Computed values

orthorhombic aluminium titanate [Cmc21, No. 36], uniaxial [010] strain of +1%
functional: GGA-PBEsol
lattice constant a: 3.618 angstrom
cell length b: 9.545 angstrom
unit-cell edge length c: 9.526 angstrom
D_calc: 3.671 g/cc
average nearest-neighbor distance: 1.856 angstrom
d_min(Ti–first shell): 1.824 angstrom
observed: unstrained Al2TiO5 (α, orthorhombic): density = 3.68 g/cm³